First-principles data

| crystal | space group | system | method | result |
|---|---|---|---|---|
| TiZr2N3 (10-10) surface | P-3m1, No. 164 | 8.3 Å slab | DFT (PBE) | workfunction 3.64 eV |
| TaNbO5 | Pm, No. 6 | F incorporated on the O sublattice (next to 2 Ta), 1-in-20 replacement | r2SCAN meta-GGA | lattice parameter a 3.830 Å; unit-cell parameter b 3.882 Å; unit cell dimension c 6.801 Å; average distance from the impurity site to the 2 nearest atoms 2.026 Å; lattice volume change on a per-atom basis 0.439 % |
| TaMo3N4 | P-3m1, No. 164 | neutral interstitial C atom, 32-atom simulation cell, with respect to the elemental phases | PET-OMat-S (machine-learned potential) | defect formation energy 3.72 eV |
| Si2GeN4 | P21/m, No. 11 | O incorporated on the N sublattice (site 4 of 4), 1-in-16 replacement | DFT-LDA | net spin magnetic moment per cell 0.999 μB; maximum site-projected spin moment 0.322 μB |
| alpha-elemental tin (110) surface | - | hydrogen-terminated film, 11.8 Å thick | DFT (PBE) | electron affinity 4.46 eV |
| YScIn2N4 (010) surface | C2/m, No. 12 | 5.0 Å slab | DFT (PBE) | surface formation energy 2.00 J/m2 |
| eta-TiNi3 | P63/mmc | (0001) surface, 6.2 Å film | DFT (PBEsol) | theoretical energy band gap 0.00 eV |
| titanium disulphide | P-3m1, No. 164 | atomically thin sheet, 1-layer | PBE+D3(BJ) | cleavage energy 0.53 J/m2 |
| lead(II) selenite | P21/m, No. 11 | atomically thin sheet, 1-layer | HSE06@PBE | electron affinity 2.08 eV |
| WSeTe | P63mc, No. 186 | atomically thin sheet, 3 monolayers | PBE+D3(BJ) | cleavage energy 0.70 J/m2 |
| CeNiAs | P63/mmc, No. 194 | neutral vacancy on the Ce sublattice, supercell size: 24 atoms | DFT (PBEsol) | avg. 1NN radial relaxation around the defect (+ outward, − inward) 0.005 Å; largest displacement of a host atom 0.073 Å |
| VW3Si8 | Immm, No. 71 | - | SevenNet-0 (machine-learned potential) | polycrystalline shear modulus in the Voigt-Reuss-Hill approximation 67.86 GPa; Young's modulus (Voigt–Reuss–Hill average) 184.1 GPa; polycrystalline Poisson's ratio ν (Hill average) 0.356; longitudinal sound speed in the polycrystalline material 5.989 km/s; vt (polycrystal) 2.829 km/s; Debye temperature from elastic wave velocities 398.0 K |